Simulation summary

* cyclic CCCH2CHCHCCH2CH adsorbed on the Rh(111) surface: rev-vdW-DF2 nearest-neighbour C_ads–Rh_surf distance 1.98 Å, length of the longest C-C bond within the adsorbed species 1.54 Å